Simulation summary

We ran r2SCAN on SnCaBaSb2 (space group No. 36) and found that its cell volume per atom is 35.9 Å^3/atom.
When HgCdMn2S3Se (space group No. 6) is calculated with HSE06 (remark: not the ground state), the theoretical VBM–CBM gap is 1.36 eV.
We ran PBEsol on CuAu-I Ga0.5Al0.5As (pressure: 8 GPa) and found that its cell volume per atom is 20.8 Å^3/atom.
We ran optB88-vdW on Nb2V (space group No. 139) (remark: without LO-TO splitting) and found that its ω_max(Γ) is 202 cm^-1.
When LaScZn4 (space group P6/mmm) is calculated with SevenNet-0 (machine-learned potential) (remark: without LO-TO splitting), the ω_max(Γ) is 153 cm^-1.
When ZnAg2SiTe4 (space group No. 121) is calculated with r2SCAN, the ΔE_f is -0.20 eV/atom.
In the lab, AuSn (B8_1, P63/mmc) shows a band gap of 0 eV (a metal, no gap). When AuSn (space group Pm-3m) is calculated with HISS, the theoretical VBM–CBM gap is 0.00 eV.
We ran MS2 on Al6Ga3ZrHf2 (space group No. 69) (remark: doubtful: it includes the strain energy of another functional's geometry) and found that its ΔE_f is -0.48 eV/atom.
We ran r²SCAN+SOC on Sn3CdTe4 (space group No. 123) and found that its average DOS within approximately ±0.2 eV of the Fermi level is 0.165 states/eV per atom.
We ran CHGNet 0.3.0 (machine-learned potential) on D022 Ni3V (+1.6% strain along [001], no Poisson relaxation) and found that its frequency of the lowest Γ-point optical mode (negative values denote imaginary frequencies) is 123.3 cm^-1.
We ran evGW0@r²SCAN on B4N3P (space group No. 8) ((001) in-plane biaxial strain of -1%) and found that its theoretical lowest direct band-gap energy E_dir is 2.151 eV.
When Sr2Zn (space group I4/mcm) is calculated with r2SCAN, the average DOS within approximately ±0.2 eV of the Fermi level is 0.965 states/eV per atom, the intraband plasma frequency ω_p (isotropic average) is 3.436 eV, the intraband plasma frequency ω_p (E ∥ ab) is 3.365 eV, the intraband plasma frequency ω_p (E ∥ c) is 3.574 eV, the bulk resistivity × MFP, directional mean is 21.56 10⁻¹⁶ Ω m² and the ρλ perpendicular to the c-axis is 21.99 10⁻¹⁶ Ω m².
We ran r2SCAN on YLu5WO12 (space group P1) and found that its cell volume per atom is 12.9 Å^3/atom.
When YZnNiPb2 (space group I-4m2) is calculated with HSE06, the cell volume per atom is 22.2 Å^3/atom.
When RbBrF2 (space group P63/mmc) is calculated with PBE0-1/3+SOC, the cell volume per atom is 27.6 Å^3/atom.
When Ag3AsSe4 (space group No. 215) ((111) in-plane biaxial strain of -0.8%) is calculated with BLYP, the E(ε) − E(0) is 0.462 meV atom⁻¹ and the average in-plane stress (tensile positive) is -0.363 GPa.